DFT results

W₂AlN (P6₃/mmc)
functional: GGA-PBE
density of states within about 0.2 eV of the Fermi energy: 0.500 states/eV per atom

NiAs-type scandium monotelluride
functional: r2SCAN+rVV10
density of states within about 0.2 eV of the Fermi energy: 0.691 states/eV per atom
mean Fermi velocity ⟨vF⟩: 3.516 10⁵ m/s